First-principles data

FePd₃Cu (Cmcm) was studied in EAM (force field), where its GH equals 48.75 GPa, its polycrystalline Young's modulus (Hill) equals 133.4 GPa, its isotropic Poisson ratio (VRH) equals 0.368, its polycrystalline P-wave velocity equals 4.687 km s⁻¹, its vt (polycrystal) equals 2.139 km s⁻¹ and its Debye characteristic temperature from elastic data equals 300.2 K.

Cd₄ZnS₅ (I4̄m2) was studied in Stillinger-Weber (force field), where its GH equals 37.12 GPa, its polycrystalline Young's modulus (Hill) equals 93.70 GPa, its C11 equals 126.3 GPa, its C12 equals 30.84 GPa, its C13 equals 42.64 GPa and its C33 equals 106.2 GPa.

Within PET-OMat-S (machine-learned potential), PtPd3Ge2 (P-6m2) is found to have a GH of 25.63 GPa, a polycrystalline Young's modulus (Hill) of 72.92 GPa, a C11 of 218.4 GPa, a C12 of 193.3 GPa, a C13 of 121.3 GPa and a C33 of 166.9 GPa.

K2ZnCdAs2 (P-4m2) was studied in PET-OMat-S (machine-learned potential), where its GH equals 13.17 GPa, its polycrystalline Young's modulus (Hill) equals 33.41 GPa, its C11 equals 50.82 GPa, its C12 equals 15.50 GPa, its C13 equals 13.80 GPa and its C33 equals 33.12 GPa.

Within PET-OMat-S (machine-learned potential), BaCaAu₂As₂ (P3̄m1) is found to have a GH of 28.81 GPa, a polycrystalline Young's modulus (Hill) of 74.00 GPa, a C11 of 126.7 GPa, a C12 of 52.53 GPa, a C13 of 30.55 GPa and a C33 of 67.84 GPa.

Within PET-OMat-S (machine-learned potential), TiZr₂CrN₄ (R3m) is found to have a GH of 142.0 GPa, a polycrystalline Young's modulus (Hill) of 353.4 GPa, a C11 of 426.8 GPa, a C12 of 133.6 GPa, a C13 of 149.4 GPa and a C33 of 357.1 GPa.

Within PET-OMAD-S (machine-learned potential), SrAg₂GeS₂Se₂ (P1) (ordered, space group P1, 56% unlike pairs) is found to have a GH of 15.80 GPa, a polycrystalline Young's modulus (Hill) of 42.25 GPa, a max. Γ phonon freq. (computed cell) of 368.3 cm^-1, an energy relative to the C2 ordering of 1.666 meV/atom, an isotropic Poisson ratio (VRH) of 0.337 and a polycrystalline P-wave velocity of 3.465 km s⁻¹.

Within MACE-MPA-0 (machine-learned potential), MgScRhPt (P4̄2m) is found to have a GH of 41.06 GPa, a polycrystalline Young's modulus (Hill) of 111.5 GPa, a max. Γ phonon freq. (computed cell) of 312.1 cm^-1, an energy relative to the F4̄3m ordering of 10.59 meV/atom and an isotropic Poisson ratio (VRH) of 0.358.